Computed values

Task: estimate the PBEsol on HSE06 geometries result for the mean line of the regular In atoms inside the In0.5Ga0.5As in a stack of Al2O3 on cation-terminated In0.5Ga0.5As(001) (remark: one small model of the interface; the alloy is an ordered stand-in).
Answer: σ of the initial-state In 3d core-level shifts over atoms 0.03 eV